DFT results

AM05 run on RuPt in P4/mmm finished: frequency of the lowest Γ-point optical mode (negative values denote imaginary frequencies) = 165.3 1/cm